r2SCANh predicts that SiSe [C2/m] has a volume of 27.6 Å³/atom. phonons at Γ and the response to a field (r2SCAN) gives HgAsP [Pna21] (temperature: 600, bands: hse06, carriers: holes, doping: 19) a total (electronic + ionic) dielectric constant passed to AMSET of 18.0 and an effective phonon energy for polar optical scattering of 9 meV.